Calculated properties

Q: What does r²SCAN+D3(BJ)-ATM give for SnZrBr₆ (R-3)?
A: The V/N is 31.9 Å^3/atom.